Measurements on RbBr (Fm-3m) find a bulk modulus of 13 GPa (rocksalt, 293 K).
Task: estimate the DFT-LDA result for rock-salt RbBr in Fm-3m.
Answer: K0 19 GPa